Simulation summary

PdCo4Pt [P3m1, No. 156] / DFT-r2SCAN / density of states within about 0.2 eV of the Fermi level 0.721 states/eV per atom / spin polarisation near the Fermi level -59.85 % / largest spin moment on one atom 2.006 μB
Mn2WV2 [R-3m, No. 166] / r2SCAN+rVV10 (remark: doubtful: a missing or small moment may come from starting with too little spin, or none) / density of states within about 0.2 eV of the Fermi level 0.806 states/eV per atom
Ni2Nb5 [I4/mmm, No. 139] / WC / density of states within about 0.2 eV of the Fermi level 1.040 states/eV per atom
TaNbCr2Co2 [Imm2] / DFT-PBEsol / density of states within about 0.2 eV of the Fermi level 1.352 states/eV per atom
In2NiIr2CrTi2 [P-4m2, No. 115] / DFT-r2SCAN (remark: doubtful) / density of states within about 0.2 eV of the Fermi level 0.467 states/eV per atom / spin polarisation near the Fermi level 58.89 % / elastic constant C11 264.5 GPa / elastic constant C12 75.44 GPa / elastic constant C13 153.1 GPa / elastic constant C33 214.9 GPa
MoPt2-type VPt2 [Immm] / WC / density of states within about 0.2 eV of the Fermi level 0.683 states/eV per atom / mean Fermi velocity 4.662 10⁵ m/s
Cr3Si [Pm-3n], +2% biaxial strain in the (001) plane / AM05 / density of states within about 0.2 eV of the Fermi level 0.706 states/eV per atom / energy relative to the unstrained cell 14.75 meV/atom / mean in-plane stress, positive in tension 10.58 GPa
hexagonal diplatinum silicide, +4.5% shear deformation between [1-100] and [11-20] / DFT-PBEsol / density of states within about 0.2 eV of the Fermi level 0.200 states/eV per atom / energy relative to the unstrained cell 2.255 meV/atom / shear stress 1.120 GPa
BiIn2Pd6Sb [P-6m2, No. 187] / vdW-DF / density of states within about 0.2 eV of the Fermi level 0.531 states/eV per atom
TiHf4C5 [R-3m, No. 166], in the Ta4TiC5 lattice / DFT-HSE06 / density of states within about 0.2 eV of the Fermi level 0.101 states/eV per atom
VWHfTe6 [P3m1, No. 156] / MS-PBEl / density of states within about 0.2 eV of the Fermi level 0.424 states/eV per atom / spin polarisation near the Fermi level 33.58 % / largest spin moment on one atom 1.614 μB
vanadium(IV) carbide [P63/mmc, No. 194], optimized from the NiAs prototype / WC / density of states within about 0.2 eV of the Fermi level 0.782 states/eV per atom / mean Fermi velocity 2.678 10⁵ m/s